In experiments on TaC (phase not stated), the mean surface energy is 1.29 J/m² (1373 K). A (001) slab of rock-salt TaC in Fm-3m, #225 (4.4 Å thick layer) was studied in LDA (remark: doubtful: it includes the strain energy of another functional's geometry), where its surface energy per unit area equals 2.18 J/m2.

Within rSCAN, the (001) surface of NaH in Fm-3m (7.2 Å film) (remark: doubtful: it includes the strain energy of another functional's geometry) is found to have a surface energy per unit area of 0.25 J/m2.

A (110) slab of tetragonal ScAlN2 in P4/mmm, #123 (8.5 Å thick layer) was studied in PET-OMAD-S+D3(BJ) (machine-learned potential), where its surface energy per unit area equals 1.78 J/m2.

When Ge (Fd-3m) is measured, the surface energy is 1.06 J/m² ((111) face, near liquid nitrogen temperature). A (111) slab of simple cubic Ge in Pm-3m, #221 (7.7 Å thick layer) was studied in SevenNet-0 (machine-learned potential), where its surface energy per unit area equals 0.42 J/m2.

A (100) slab of monoclinic Cd2ZnS3 in C2, #5 (18.0 Å thick layer) was studied in revPBE (remark: doubtful: it includes the strain energy of another functional's geometry), where its surface energy per unit area equals 0.36 J/m2.

Within PBE, the (10-10) surface of w-BN in P63mc (4.4 Å film) is found to have a surface energy per unit area of -0.41 J/m2.

A (100) slab of monoclinic MnFeGe2 in P2_1, #4 (4.6 Å thick layer) was studied in PBE (remark: doubtful: it includes the strain energy of another functional's geometry), where its surface energy per unit area equals 1.06 J/m2.

The (001) surface of YNbO4 in P2/c (10.5 Å film) was studied in PBEsol, where its surface energy per unit area equals 1.02 J/m2.

Within optB88-vdW, a (100) slab of orthorhombic La3Sc in Imm2, #44 (9.0 Å thick layer) (remark: doubtful: it includes the strain energy of another functional's geometry) is found to have a surface energy per unit area of 0.89 J/m2.

A (001) slab of rock-salt PbTe (9.8 Å thick layer) was studied in PBEsol, where its surface energy per unit area equals 0.29 J/m2.

A (10-10) slab of wurtzite CdS (7.2 Å thick layer) was studied in PBEsol, where its surface energy per unit area equals 0.38 J/m2.

Within MACE-MPA-0 (machine-learned potential), a (010) slab of monoclinic Ge2SiC in Cm, #8 (4.7 Å thick layer) is found to have a surface energy per unit area of 0.70 J/m2.

As measured, Ag (Fm-3m) has a mean surface energy of 1.14 J/m². A (0001) slab of 4H-Ag (4.7 Å thick layer) was studied in PBEsol, where its surface energy per unit area equals 0.97 J/m2.

A (100) slab of tetragonal Ni3Fe in I4/mmm, #139 (7.0 Å thick layer) was studied in r2SCAN (remark: doubtful: it includes the strain energy of another functional's geometry), where its surface energy per unit area equals 2.58 J/m2.

Experiment gives Co (Fm-3m) a mean surface energy of 2.282 J/m² (high temperature, near melting point). A (001) slab of beta-Co (5.2 Å thick layer) was studied in PBE (remark: doubtful: it includes the strain energy of another functional's geometry), where its surface energy per unit area equals 2.53 J/m2.

Within CHGNet 0.3.0 (machine-learned potential), a (111) slab of L12 Ag3Mg (7.2 Å thick layer) is found to have a surface energy per unit area of 0.37 J/m2.

A (010) slab of orthorhombic CaMgSi in Pnma, #62 (4.4 Å thick layer) was studied in r2SCAN (remark: doubtful: it includes the strain energy of another functional's geometry), where its surface energy per unit area equals 0.98 J/m2.

Within MACE-MPA-0 (machine-learned potential), a (101) slab of tetragonal TiSb2 in I4/mcm, #140 (6.6 Å thick layer) is found to have a surface energy per unit area of 0.77 J/m2.

A (110) slab of tetragonal Pd2GeSi in P4/mmm, #123 (8.6 Å thick layer) was studied in PET-MAD-S 1.6 (machine-learned potential), where its surface energy per unit area equals 0.78 J/m2.

A (11-20) slab of rhombohedral PbSnSSe in R3m, #160 (6.3 Å thick layer) was studied in WC, where its surface energy per unit area equals 0.55 J/m2.

A (100) slab of orthorhombic ZrGe2SiO8 in Cmmm, #65 (9.3 Å thick layer) was studied in SCAN (remark: doubtful: it includes the strain energy of another functional's geometry), where its surface energy per unit area equals 1.15 J/m2.

Experimentally, Pd (fcc, Fm-3m) has a mean surface energy of 2.1 J/m². A (111) slab of fcc Pd (9.0 Å thick layer) was studied in PBE (remark: doubtful: it includes the strain energy of another functional's geometry), where its surface energy per unit area equals 1.31 J/m2.

The (11-20) surface of CdZnSeTe in R3m (6.4 Å film) was studied in PBEsol, where its surface energy per unit area equals 0.35 J/m2.

Within PBE, the (110) surface of PbGe in F-43m (4.5 Å film) is found to have a surface energy per unit area of 0.41 J/m2.

A (11-20) slab of trigonal TiSiC2 in P3m1, #156 (8.1 Å thick layer) was studied in PBE, where its surface energy per unit area equals 1.84 J/m2.

Within SevenNet-0 (machine-learned potential), a (110) slab of tetragonal Li2ClF in P4/mmm, #123 (21.2 Å thick layer) is found to have a surface energy per unit area of -0.29 J/m2.

Within PBEsol, a (001) slab of B1 ZrN (20.5 Å thick layer) is found to have a surface energy per unit area of 1.61 J/m2.

Experiment gives Si (Fd-3m) a surface energy of 1.81 J/m² (single crystal, (110) face, double cantilever beam). Within WC, a (110) slab of Si-II (6.7 Å thick layer) (remark: doubtful: it includes the strain energy of another functional's geometry) is found to have a surface energy per unit area of 1.28 J/m2.

Within r2SCAN, a (001) slab of monoclinic NiCoB2 in P2_1/m, #11 (5.3 Å thick layer) is found to have a surface energy per unit area of 2.42 J/m2.

A (11-20) slab of rhombohedral AlNbN2 in R-3m, #166 (5.8 Å thick layer) was studied in PET-MAD-S 1.6 (machine-learned potential), where its surface energy per unit area equals 2.75 J/m2.

Within LDA, a (0001) slab of trigonal Sc2O3 in P-3m1, #164 (22.2 Å thick layer) (remark: doubtful: it includes the strain energy of another functional's geometry) is found to have a surface energy per unit area of 0.94 J/m2.

The (001) surface of ZrTiN2 in Pmmn (12.4 Å film) was studied in PBEsol, where its surface energy per unit area equals 2.95 J/m2.